{"formula": "body-centered cubic Ta", "case": "diffusion of Ta-site Re via Ta vacancies, path: the lowest for long-range travel", "xc": "r2SCAN", "remark": "the same calculation in PBEsol missed its lab check", "isotropic principal value of the saddle's elastic dipole less the ground state's orientation average (positive if it expands the crystal) [eV]": 1.3}